Computed values

6H-SiC (P63mc), started as P63mc by GFN1-xTB (tight binding) -> total energy per atom referenced to the zinc-blende (B3) structure 14.24 meV atom⁻¹